beta-Ga₂O₃ [C2/m], V_O-V_O pair | DFT-HSE06 (remark: v_O–v_O(+4) is lower with its parts further apart) | net spin moment (charge +4): 0 μB
orthorhombic Si₂N₂O [Cmc2₁], C_N-O_N pair | DFT-HSE06 (remark: C_N–O_N(0) is lower with its parts further apart) | net spin moment (charge 0): 0 μB
C [Fd-3m], As on C's site next to P on C's site | DFT-HSE06 | net spin moment (charge +2): 0 μB
zircon-type ZrSiO₄, La_Zr-La_Zr pair | DFT-HSE06 (remark: the host may rearrange around La_Zr–La_Zr(+2)) | net spin moment (charge +2): 2 μB
rhombohedral perovskite LaAlO₃, Hᵢ-Hᵢ pair | DFT-HSE06 | net spin moment (charge +2): 0 μB | net spin moment (charge 0): 0 μB
2H-MoS2 [P63/mmc], Nb on Mo's site next to interstitial H | DFT-HSE06 | net spin moment (charge 0): 0 μB
theta-Al2O3 [C2/m], Hf on Al's site next to a vacancy of O | DFT-HSE06 (remark: Hf_Al–v_O(+3) is lower with its parts further apart) | net spin moment (charge +3): 0 μB
quartz-type GeO₂, V_O-V_O pair | DFT-HSE06 (remark: v_O–v_O(+4) may not be converged) | net spin moment (charge +4): 0 μB
diamond cubic Si [Fd-3m], Al on Si's site next to B on Si's site | DFT-HSE06 | net spin moment (charge -1): 1 μB | net spin moment (charge -2): 0 μB
monoclinic HfO₂, Ba_Hf-C_O pair | DFT-HSE06 (remark: the host may rearrange around Ba_Hf–C_O(+6); Ba_Hf–C_O(+6) may not be converged) | net spin moment (charge +6): 0 μB